DFT results

crystal & symmetry & system & functional & result \\
\hline
IrSbP & P2$_1$/c & - & HSE & calculated lowest direct bandgap 1.51 eV; calculated band-gap energy (incl. SOC) 1.41 eV \\
Cu$_2$LiCsSi$_4$O$_{12}$ & C2/m & - & r2SCAN+U & calculated lowest direct bandgap 1.36 eV \\
Ga$_{12}$SbAs$_4$P$_7$ & Cm & - & HSE & calculated lowest direct bandgap 1.31 eV; calculated band-gap energy (incl. SOC) 1.28 eV \\
K2ZnSnO3 & P213 & - & HSE & calculated lowest direct bandgap 3.48 eV; calculated band-gap energy (incl. SOC) 3.27 eV \\
ReCu$_2$Cl$_6$ & R$\bar{3}$ & - & HSE & calculated lowest direct bandgap 2.27 eV; calculated band-gap energy (incl. SOC) 2.04 eV \\
Tl2GeO3 & P21 & no spin & HSE & calculated lowest direct bandgap 2.75 eV; density 7.46 g/cm³ \\
double perovskite NbScSr$_2$O$_6$ & P2$_1$/c & - & HSE & calculated lowest direct bandgap 4.66 eV; calculated band-gap energy (incl. SOC) 4.62 eV; density 5.22 g/cm³; energy above the convex hull of competing phases -52 meV/atom \\
Al$_4$Tl$_8$Si$_2$Te$_3$Se$_{11}$ & P1 & - & HSE & calculated lowest direct bandgap 1.32 eV; calculated band-gap energy (incl. SOC) 1.08 eV \\
cubic lutetium digermanate & - & - & r²SCAN & calculated lowest direct bandgap 4.46 eV; calculated band-gap energy (incl. SOC) 4.06 eV \\
Bi$_2$O$_6$S & C2/c & - & HSE & calculated lowest direct bandgap 4.34 eV \\
Mg3BeB16 & Pm & - & HSE & calculated lowest direct bandgap 0.61 eV \\
Cd$_2$Cu$_6$Na$_4$As$_4$S$_{13}$ & I$\bar{4}$2m & - & HSE & calculated lowest direct bandgap 2.41 eV; density 3.52 g/cm³; energy above the convex hull of competing phases 30 meV/atom \\